compound  space group  case  method  remark  result
rhombohedral perovskite BiAlO3  -  on the lattice of BiFeO3  DFT (PBEsol)  -  mean NN distance 1.985 Å; mean Al-site bond distance (CN = 6) 1.954 Å
TaMo3Te8  -  ultrathin sheet  r2SCAN meta-GGA  -  mean NN distance 2.737 Å; vertical height h between the lowest and highest atoms 3.686 Å; cell parameter a 3.589 Å; b-axis length 12.45 Å; mean Te-site bond distance (CN = 3) 2.747 Å
tetragonal CoFe  P4/mmm  on the lattice of CoPt  DFT (PBEsol)  -  mean NN distance 2.629 Å; mean Fe-site bond distance (CN = 12) 2.639 Å
Cd2SbI  -  ultrathin sheet  DFT (PBE)  -  mean NN distance 2.854 Å; vertical height h between the lowest and highest atoms 4.194 Å; cell parameter a 4.812 Å; mean Sb-site bond distance (CN = 4) 2.773 Å
monoclinic SiO2  Cc  +1.2% shear strain between [100] and [010]  DFT (PBEsol)  -  mean NN distance 1.616 Å; shortest O–X distance (X in the first shell) 1.612 Å; maximum first-shell bond length around oxygen 1.622 Å
orthorhombic Ga3Al3P5As  Pmm2  +1% uniaxial strain along [100], other dimensions held  DFT (PBE)  -  mean NN distance 2.396 Å; shortest Al–X distance (X in the first shell) 2.379 Å; maximum first-shell bond length around aluminum 2.468 Å
tetragonal AuAlTeSe  P4/nmm  -1.5% biaxial strain in the (001) plane, other dimensions held  rev-vdW-DF2  -  mean NN distance 2.607 Å; shortest Au–X distance (X in the first shell) 2.665 Å; maximum first-shell bond length around gold 2.665 Å
tetragonal Pb2ZrNbO6  P4/mmm  +2.4% shear strain between [110] and [001]  DFT (PBEsol)  doubtful: the cells may differ in a second way, such as a distortion that only some of them made, so their differences needn't come from the stated change  mean NN distance 2.147 Å; shortest Pb–X distance (X in the first shell) 2.623 Å; maximum first-shell bond length around lead 3.163 Å
tetragonal Sr2TiSnO6  P4/mmm  on the lattice of Ba2TiSnO6  DFT (PBEsol)  -  mean NN distance 2.160 Å; mean Sr-site bond distance (CN = 12) 2.867 Å
orthorhombic MnHfO2Br2  Pmm2  +3.6% uniaxial strain along [010], other dimensions held  rev-vdW-DF2  -  mean NN distance 2.280 Å; shortest Mn–X distance (X in the first shell) 2.216 Å; maximum first-shell bond length around manganese 2.518 Å
monoclinic HfPt2S6  C2/m  on the lattice of HfPt2Se6  PBE+D3(BJ)  -  mean NN distance 2.438 Å; mean S-site bond distance (CN = 3) 2.482 Å
monoclinic NaVO2  C2/m  on the lattice of NaCrO2  DFT (PBE)  -  mean NN distance 2.113 Å; mean V-site bond distance (CN = 6) 2.048 Å
tetragonal PbSnO3  P4mm  on the lattice of PbTiO3  DFT-LDA  -  mean NN distance 2.062 Å; mean Sn-site bond distance (CN = 5) 1.952 Å
rhombohedral YSc2Ga2N5  R-3m  on the lattice of YSc2In2N5  DFT (PBEsol)  -  mean NN distance 2.293 Å; mean Ga-site bond distance (CN = 6) 2.268 Å
ReNi2Zn  Pmmm  on the lattice of MnNi2Zn  DFT (PBE)  -  mean NN distance 2.520 Å; mean Re-site bond distance (CN = 12) 2.608 Å
Al13Os4  C2/m  +1.5% uniaxial strain along [100], other dimensions held  DFT (PBE)  -  mean NN distance 2.578 Å; shortest Al–X distance (X in the first shell) 2.511 Å; maximum first-shell bond length around aluminum 3.360 Å
InB2N3  Fmm2  on the lattice of GaB2N3  r²SCAN+rVV10  -  mean NN distance 1.502 Å; mean In-site bond distance (CN = 3) 1.963 Å
trigonal Hg6S2Se3Te  P3m1  +2% biaxial strain in the (0001) plane, other dimensions held  r2SCAN meta-GGA  -  mean NN distance 2.670 Å; shortest Te–X distance (X in the first shell) 2.810 Å; maximum first-shell bond length around tellurium 2.880 Å
trigonal In2Al4PAs5  P3m1  +1.8% shear strain between [1-100] and [11-20]  DFT (PBEsol)  -  mean NN distance 2.652 Å; shortest Al–X distance (X in the first shell) 2.569 Å; maximum first-shell bond length around aluminum 3.242 Å
Ti2GaC MAX phase  -  +3.6% shear strain between [0001] and [11-20]  DFT (PBEsol)  -  mean NN distance 2.252 Å; shortest Ti–X distance (X in the first shell) 2.084 Å; maximum first-shell bond length around titanium 2.104 Å
orthorhombic InGaTe2  I222  +2% biaxial strain in the (010) plane, other dimensions held  DFT (PBE)  -  mean NN distance 2.928 Å; shortest Ga–X distance (X in the first shell) 2.699 Å; maximum first-shell bond length around gallium 3.736 Å
orthorhombic SnWS4  Imma  +1.5% biaxial strain in the (001) plane, other dimensions held  DFT (PBE)  -  mean NN distance 2.450 Å; shortest S–X distance (X in the first shell) 2.376 Å; maximum first-shell bond length around sulfur 2.707 Å
NiV2O6  -  ultrathin sheet, +0.5% biaxial strain in its plane  DFT (PBEsol)  -  mean NN distance 1.718 Å; vertical height h between the lowest and highest atoms 6.046 Å; shortest O–X distance (X in the first shell) 1.640 Å; maximum first-shell bond length around oxygen 1.785 Å
MnP-type NiSi  Pnma  +2% uniaxial strain along [001], other dimensions held  DFT (PBE)  -  mean NN distance 2.297 Å; shortest Ni–X distance (X in the first shell) 2.297 Å; maximum first-shell bond length around nickel 2.762 Å
InAlO3  C2/m  +4.5% uniaxial strain along [001], other dimensions held  DFT (PBEsol)  -  mean NN distance 1.872 Å; shortest Al–X distance (X in the first shell) 1.789 Å; maximum first-shell bond length around aluminum 1.839 Å
TiSTe  -  sheet, on the lattice of HfSTe  r2SCAN meta-GGA  -  mean NN distance 2.587 Å; vertical height h between the lowest and highest atoms 2.876 Å; mean Ti-site bond distance (CN = 3) 2.456 Å
rhombohedral Ni4GeSi3  R3  -3% biaxial strain in the (0001) plane, other dimensions held  DFT (PBE)  -  mean NN distance 2.339 Å; shortest Ge–X distance (X in the first shell) 2.424 Å; maximum first-shell bond length around germanium 2.444 Å
Sr2HfTiO6  P4/mmm  +2% uniaxial strain along [100], other dimensions held  DFT (PBEsol)  -  mean NN distance 2.148 Å; shortest Ti–X distance (X in the first shell) 1.962 Å; maximum first-shell bond length around titanium 2.009 Å
ZrTiTe4  -  sheet, +0.75% biaxial strain in its plane  DFT (PBEsol)  -  mean NN distance 2.787 Å; vertical height h between the lowest and highest atoms 3.594 Å; shortest Te–X distance (X in the first shell) 2.772 Å; maximum first-shell bond length around tellurium 2.863 Å
triclinic LiAgAu2Cl8  P-1  -  PBE+D3(BJ)  doubtful  mean NN distance 2.373 Å
hexagonal BePbN2  P-6m2  on the lattice of BeGeN2  PBE+D3(BJ)  doubtful  mean NN distance 1.758 Å; mean Pb-site bond distance (CN = 3) 1.758 Å
tetragonal Co2HfGa2  I4/mmm  +2% uniaxial strain along [001], other dimensions held  DFT (PBEsol)  -  mean NN distance 2.428 Å; shortest Hf–X distance (X in the first shell) 2.962 Å; maximum first-shell bond length around hafnium 3.117 Å